Computed values

formula & case & method & remark & zero-point vibrational energy correction to the activation energy of permeation, with respect to F$_{2}$ gas [eV] \\
\hline
added fluorine atom in amorphous W$_{2}$C & avg. across cells & DFT (r2SCAN) & not checked against measurements; the search's rougher settings may have chosen the wrong site or path; the chain of hops may not join up in DFT; an unconverged hop may be higher; a learned potential made the glass & 0.03 \\